According to HSE06, trigonal Ac2O2CN2 (P-3m1, #164) has a calculated bandgap energy of 4.6 eV.
According to PBEsol, BiVO4 (Pmn21) has a formation enthalpy of -2.0 eV atom⁻¹.
At the PBEsol level, calcite-type indium borate (temperature: 300) shows a lattice thermal conductivity along the most conductive direction at 300 K from the Boltzmann transport equation with PBEsol of 14.91 W/m·K, a PBEsol Boltzmann-transport lattice thermal conductivity κ_l along the lowest-κ direction at 300 K of 14.36 W/m·K, a ratio of κ_ph in the most conductive direction to that in the least conductive (300 K, Boltzmann equation, PBEsol) of 1.04, a κ_l,avg (300 K, isotopically pure, BTE, PBEsol) of 14.85 W/m·K, an average relative phonon linewidth at 300 K (PBEsol) of 1.1 % and a ratio of off-diagonal to total phonon thermal conductivity at 300 K in a PBEsol BTE calculation of 2 %.
According to HSE06, tetragonal zinc germanate (I-42m, #121) has a calculated bandgap energy of 4.0 eV. Experimentally, Zn2GeO4 (R-3) has a band gap of 4.68 eV.